First-principles data

At the DFT-HSE06 level, Cr₂La₂BaO₇ (I4/mmm, no. 139) shows a calculated band gap of 3.71 eV.
According to DFT-r2SCAN, Mg2Pd5Zn5 (C2/m) has a density of states at the Fermi level of 0.27 per eV per atom.
According to DFT-r2SCAN, ZnFe₄Y (F4̄3m, no. 216) has a μ_0M of 1.21 T and a spin polarisation at the Fermi level of -31 %.
At the DFT-r2SCAN level, Al₃Ir (P4₂/mnm, no. 136) shows a density of states at the Fermi level of 0.059 per eV per atom.